Calculated properties

compound & symmetry & method & remark & enthalpy of formation [eV/atom] \\
\hline
trigonal Hf$_4$Si$_2$CN & P$\bar{3}$m1 & PET-MAD-S 1.6 (machine-learned potential) & - & -1.03 \\
orthorhombic AlZn$_2$Au$_3$ & Cmmm & r2SCAN+D3(BJ)-ATM+SOC & - & -0.26 \\
Mg3HgO4 & P-6m2 & BEEF-vdW & - & -1.97 \\
trigonal CaBaLi$_2$As$_2$ & P$\bar{3}$m1 & MS1 & - & -1.10 \\
monoclinic NbTaZrHfGe$_2$ & C2/c & mBEEF & - & -0.68 \\
tetragonal AuPtNb$_2$ & P4/mmm & r2SCAN-L & - & -0.32 \\
trigonal In$_2$CdPd$_9$ & P$\bar{3}$m1 & GGA-PBEsol & - & -0.38 \\
antifluorite dimagnesium carbide & - & GGA-PBEsol & - & 0.24 \\
tetragonal V$_2$Te & P4/nmm & PET-OMAD-S (machine-learned potential) & doubtful: it includes the strain energy of another functional's geometry & -0.15 \\
trigonal Al$_4$AsSb$_3$ & P3m1 & DFT-LDA & - & -0.20 \\
rhombohedral Sb$_2$ScAlO$_6$ & R3m & MACE-MPA-0 (machine-learned potential) & - & -2.36 \\
tetragonal CdHfSc$_2$C & P4/mmm & OFR2 & - & -0.55 \\